[DFT (PBE)] B2NP [P3m1]: ΔE_f = -0.23 eV/atom
[DFT (PBEsol)] rocksalt indium(III) nitride [Fm3̄m, No. 225]: modulus of rigidity (Hill average) = 104.7 GPa, Hill Young's modulus E_H = 262.8 GPa, C11 = 287.6 GPa, C12 = 124.6 GPa, C44 = 123.8 GPa, largest normal-mode wavenumber at the simulation cell's Brillouin-zone center = 479.0 cm⁻¹
[r2SCAN meta-GGA] AuCu3-type ScIn3 [Pm-3m]: near-Fermi-level density of states (DOS, window half-width ≈ 0.2 eV) = 0.465 states/eV per atom, isotropically averaged Drude plasma energy = 6.256 eV, product of resistivity and electron mean free path, averaged over directions = 10.69 10⁻¹⁶ Ω m²
[DFT (PBEsol)] C3 Hf1 Zr2 [I4/mmm, No. 139]: near-Fermi-level density of states (DOS, window half-width ≈ 0.2 eV) = 0.142 states/eV per atom, isotropically averaged Drude plasma energy = 3.047 eV, in-plane Drude plasma frequency = 3.041 eV, intraband plasma frequency ω_p (E ∥ c) = 3.060 eV, product of resistivity and electron mean free path, averaged over directions = 33.78 10⁻¹⁶ Ω m², basal-plane resistivity scaling figure of merit (ρ_0λ) = 33.98 10⁻¹⁶ Ω m²
[DFT-LDA] ordered Cd₀.₅Zn₀.₅S₀.₅Se₀.₅ [P3m1, No. 156], in the HgZnSSe lattice: modulus of rigidity (Hill average) = 23.60 GPa, Hill Young's modulus E_H = 62.80 GPa, C11 = 89.35 GPa, C12 = 45.48 GPa, C13 = 41.18 GPa
[HSE06@PBE] Mg2 Sb2 Sr1 [P3̄m1, No. 164], (0001)-plane biaxial strain: -1%: calculated VBM–CBM gap = 1.54 eV
[DFT (PBEsol)] wurtzite zinc(II) oxide, (0001)-plane biaxial strain: +2.25%: lowest zone-centre optic mode frequency (negative when imaginary) = 93.44 cm⁻¹, lattice thermal conductivity at 300 K, averaged over x, y and z = 43.87 W/m-K, lattice thermal conductivity perpendicular to the c axis at 300 K = 43.56 W/m-K, lattice contribution to the c-axis thermal conductivity at 300 K = 44.51 W/m-K, directionally averaged lattice thermal conductivity at 300 K without isotope scattering = 47.73 W/m-K [lab value: unstrained ZnO (P63mc): thermal conductivity 54 W/(m K) (single crystal, along c, 300 K); unstrained ZnO (wurtzite, P63mc): thermal conductivity 60 W/(m K) (300 K), thermal conductivity 60 W/(m K) (in the basal plane)]
[PBEsol on HSE06 bands + SOC] Na1 Sb1 Se2 [R3̄m, No. 166]: directionally averaged electron mobility at 300 K = 184.1 cm²/Vs, μ_e in the basal plane at 300 K = 242.8 cm²/Vs, mobility of electrons parallel to the c axis at T = 300 K = 66.46 cm²/Vs
[DFT (PBE)] H4 Nb1 Ti1 [P4/mmm, No. 123]: near-Fermi-level density of states (DOS, window half-width ≈ 0.4 eV) = 0.407 states/eV per atom, modulus of rigidity (Hill average) = 55.67 GPa, Hill Young's modulus E_H = 149.5 GPa, largest normal-mode wavenumber at the simulation cell's Brillouin-zone center = 1359 cm⁻¹, formation energy referenced to the Fm3̄m phases of TiH₂ and NbH₂ = -1.209 meV atom⁻¹, VRH Poisson's ratio = 0.343
[PW91] C1 N1 Na1 O1 [R3m, No. 160], at 5 gigapascals: effective mass of electrons = 0.63 m₀
[DFT-LDA] Mg4Tl3Ag [Im-3m]: near-Fermi-level density of states (DOS, window half-width ≈ 0.4 eV) = 0.353 states/eV per atom
[DFT (PBEsol)] ordered Zn₀.₅Hg₀.₅Se [P3m1, No. 156]: modulus of rigidity (Hill average) = 18.73 GPa, Hill Young's modulus E_H = 50.53 GPa, C11 = 77.07 GPa, C12 = 43.99 GPa, C13 = 38.94 GPa, C33 = 106.2 GPa